DFT results

r²SCAN+rVV10 run on Sr2ZnAs (Amm2) finished: magnitude of e²qQ/h at the As site = 59.7 MHz, highest NQR transition frequency for As = 30.7 MHz
r²SCAN+rVV10 run on C23H13NO2 (P21/m, No. 11) finished: volume per atom = 10 A^3/atom
r2SCAN meta-GGA run on barium lanthanum ruthenium oxide Ba4LaRu3O12 (Cm, No. 8) finished: hydrostatic pressure coefficient of the energy gap = 2.3 meV/GPa, calculated volume deformation potential of the band gap aV = -0.24 eV, calculated volume deformation potential of the minimum direct band gap = -0.29 eV, log-log slope of magnetic moment versus volume = 0.62, bulk modulus = 108 GPa
r²SCAN + SOC run on Cs6HI3Cl2 (C2/m, No. 12) finished: spin splitting of the valence band = 0.00 meV, k-linear spin-splitting coefficient of the valence band = 0.00 eV Å, conduction-electron spin splitting = 0.00 meV, CB spin-splitting coefficient α = 0.00 eV Å
r2SCAN meta-GGA run on intermetallic Zr3Ir2PdAl3 (P-62m, No. 189) finished: optical absorption per unit volume of a small spherical particle in water between 400 and 700 nm = 13 μm²/μm³, optical absorption per unit volume of a small spherical particle in water between 700 and 1350 nm = 4.3 μm²/μm³
r2SCAN meta-GGA run on AgAsO4 (C2/c, No. 15) finished: electric field gradient (EFG) Vzz at silver nuclei = -9.83 ×10²¹ V/m², EFG asymmetry parameter η at the Ag site = 0.18, electric field gradient (EFG) Vzz at arsenic nuclei = 1.89 ×10²¹ V/m², EFG asymmetry parameter η at the As site = 0.92, magnitude of e²qQ/h at the As site = 14.2 MHz, highest NQR transition frequency for As = 8.03 MHz
r2SCAN meta-GGA run on cobalt tin sulfide Co2Sn3S3 (R-3, No. 148) finished: nearest-neighbour bond length d(Co–S) = 2.25 Å, nearest-neighbour bond length d(Co–Sn) = 2.47 Å
r2SCAN meta-GGA run on Laves phase U2Fe3Ge (P63/mmc, No. 194) finished: average partial charge on uranium by Bader partitioning = 0.79 e, average partial charge on iron by Bader partitioning = -0.26 e, average partial charge on germanium by Bader partitioning = -0.82 e